Calculated properties

Task: estimate the ωB97X-D3(BJ) result for the gas-phase proton-transfer reaction HfF4 + N2H4 → Hf(NH2NH)F3 + HF.
Answer: Hf-N distance (new bond, first product) 2.03 Å, Mayer bond order of the new Hf-N bond in the first product 1.26, Hirshfeld charge of Hf in the first product 0.89 e, newly formed H–F bond distance in product 2 0.93 Å and Mayer bond order of the second product's new hydrogen–fluorine bond 0.97

Task: estimate the PBEsol ΔSCF on r2SCAN+rVV10 geometries result for a C atom (bonded to 3 H and C; one of 3 alike) of intact adsorbed InEt3 on hydroxylated (0001) surface of α-Al2O3 with a bridging OH density of 15.3 nm⁻² (coverage = 0.73/nm2) (remark: its lab check passed, but had no case like this).
Answer: carbon 1s ionisation energy referred to the adsorbate-free surface's vacuum level after calibration against a single measured line 288.92 eV

Task: estimate the rev-vdW-DF2 result for gaseous Nb2Cl10 (from the crystal with space group C2/m, 3 formula units per primitive cell).
Answer: dipole moment 0.00 D, lowest harmonic vibrational frequency 38 1/cm and average Nb–Cl bond length 2.386 Å

Q: What does r2SCAN+rVV10 give for a neutral O atom on N's site in clean GaN(000-1)-(2×2) with Ga adatoms (surface cell area 1.05 nm²) (remark: the polar slab has an unscreened field; the reference has a trapped carrier, so it depends on that one's depth)?
A: The Bader charge of the O atom (in the top atomic layer (a threefold site)) is -1.33 e and the Bader charge of the O atom (in the fifth atomic layer) is -1.35 e.

Task: estimate the CCSD(T)//ωB97X-D3(BJ) result for the gas-phase dissociative ionization e⁻ + AsH2(SiMe3) → AsH(SiMe3) + H⁺ + 2 e⁻ (remark: not checked against measurements).
Answer: thermodynamic energy threshold E_thr at 0 K 16.71 eV

Task: estimate the ωB97M-V/C-PCM//B3LYP-D4 result for the wet-etch step in which HF in water breaks the Ga-P bond of the GaP cluster model Ga(OH)2(H2O)-PH2 (explicit solvation by 4 extra H2O, etchant conc. 1 M, alternate mechanism to the lowest found, via initial addition of the new ligand to the metal) (remark: this method missed its lab check; the metal has fewer neighbors than in many solids, so may react far more easily than its film; the metal may hold too few waters; ωB97M-V's barriers on metals are below measured ones).
Answer: Gibbs free energy barrier at 25 °C (largest rise from the reactants or any preceding minimum) 74.9 kJ mol⁻¹

Q: What does r2SCAN+rVV10 give for the reaction H2O(g) → OH* + H* (dissociative adsorption) at the two atoms of the upper terrace's last dimer (bare Si and bare Si) on Si(001)-(2×1) with SB steps having rebonded edges and H passivation away from the reaction site (surface cell area 4.73 nm²)?
A: The O-Si bond length of the newly formed bond in the product is 1.66 Å and the H-Si bond length of the newly formed bond in the product is 1.49 Å.

Task: estimate the transition-state theory on RPBE//r2SCAN+rVV10 result for the etch step (*N)3SiF + H2O(g) → (*N)2SiF(OH) + *NH (H2O breaking the Si-N back bond) on amorphous Si3N4 with 4.3 NH2 and 4.3 NH per nm² (reactant-state bonds at one Si centre: r(Si–F) = 1.59 Å, r(Si–N) = 1.73/1.76/1.78 Å, cell area = 1.16 nm²) (remark: r2SCAN+rVV10 missed its lab check on barriers; its edge-sharing tetrahedra may be unusually reactive; one patch of a glass that a learned potential made; one site of one small amorphous model; the surface is metastable, as it has a lower form).
Answer: lg(r/s⁻¹) per free surface site at 25 °C, starting from the gas at a pressure of 1 Torr -14.1, lg(r/s⁻¹) per free surface site at 250 °C, starting from the gas at a pressure of 1 Torr -7.4, lg(r/s⁻¹) per free surface site at 600 °C, starting from the gas at a pressure of 1 Torr -3.9 and log10 k_ads→TS (s⁻¹) at 25 °C, adsorbed state as reactant -6.3

Q: What does HSE06 give for a-In-Zn-O (In:Zn = 1:5) containing an H_i defect (150-atom supercell, sample 1) (remark: a learned potential made the glass; not checked against measurements; the RPA puts such levels lower in energy)?
A: The charge transition level ε(+1/-1) below the CBM using the lowest-energy site of each charge state (-1 state restricted to the hydride) is -1.01 eV and the CTL (+1/-1) depth from the CBM, most stable site at each charge is -0.70 eV.

Q: What does r2SCAN give for TiSi2 [Fddd] (C54 structure, b < a < c, uniaxial strain perpendicular to (001), in-plane lattice parameters fixed)?
A: The frequency of the softest non-translational phonon mode in a small supercell under 6% tensile strain (negative values denote imaginary modes) is 3.64 THz and the frequency of the softest non-translational phonon mode in a small supercell under 9% tensile strain (negative values denote imaginary modes) is 2.84 THz.

Q: What does optB86b-vdW give for a parallel bilayer of WSi2N4 on MoSi2N4 in AbBcBbA BcCaCcB stacking (sites lettered from the bottom, anions in capitals, strained to a common lattice) (remark: not checked against measurements; sensitive to the choice of valence shells)?
A: The interlayer distance between facing atomic planes is 2.988 Å.

Task: estimate the detailed balance with unit sticking on optB88-vdW//rev-vdW-DF2 result for NO adsorbed on Si-terminated TaSi2(10-12) (remark: the same calculation in rev-vdW-DF2 missed its lab check on binding energies; the surface itself rearranges).
Answer: desorption rate constant at 200 °C, log10(k/s⁻¹) -14.3, desorption rate constant at 300 °C, log10(k/s⁻¹) -8.9 and desorption rate constant at 400 °C, log10(k/s⁻¹) -5.1

Q: What does LAK give for CaPb [P4/mmm] (r2SCAN-optimized geometry) (remark: the lattice has imaginary phonons at 295 K in one or more functionals)?
A: The ballistic conductance per unit area across the (001) plane is 0.230 ×10¹⁵ S/m², the ballistic conductance per unit area across the (100) plane is 0.543 ×10¹⁵ S/m², the ballistic conductance per unit area across the (110) plane is 0.636 ×10¹⁵ S/m², the ballistic conductance per unit area across the (101) plane is 0.485 ×10¹⁵ S/m² and the ballistic conductance per unit area across the (111) plane is 0.594 ×10¹⁵ S/m².

Task: estimate the PBE0-D3(BJ) result for the gas-phase reaction MoO2I → MoOI + O (remark: not checked against measurements).
Answer: enthalpy of reaction at 298 K 586.9 kJ mol⁻¹ and ΔS_rxn (298 K, 1 bar) 142 J/(mol K)

Q: What does r2SCAN give for a Zn atom (neighbours O at 1.89, 2.08, 2.10 and 2.13 Å; nearest metal Zn at 3.02 Å; 4.87 Å from the defect) at an O vacancy (charge +1; the missing O was bonded to 2 In and 1 Zn; nearest metals In at 2.0 Å, In at 2.5 Å, Zn at 2.7 Å, Ga at 3.3 Å and In at 3.6 Å) in underdense amorphous InGaZnO4 of density 4.75 g/cm³ (remark: a learned potential made the glass; this form is never the stable one in HSE06)?
A: The s-channel spin population in the atom's projector augmented-wave sphere is 0.003 electrons, the p-orbital spin population in the atom's PAW sphere is 0.002 electrons and the local d spin magnetization in the PAW sphere is 0.001 electrons.

Q: What does binary-encounter-Bethe (BEB) theory on Hartree-Fock orbitals with an ωB97M-V threshold give for gaseous As(NCO)3 (name: tris(isocyanato)arsine) (remark: not checked against measurements)?
A: The peak value of the total electron ionisation cross-section Q_ion is 14.2 Å² and the E(σ_max) for electron-impact ionization is 93 eV.